Calculated properties

Task: estimate the HSE06 result for a defect pair of Ga-site Be and Ga-site Si in beta-gallium oxide.
Answer: complex binding energy for (Be(Ga)-Si(Ga))^• from Be(Ga)^× + Si(Ga)^• (energy cost of separating the pair) -0.02 eV and complex binding energy for (Be(Ga)-Si(Ga))^× from Be(Ga)′ + Si(Ga)^• (energy cost of separating the pair) 0.35 eV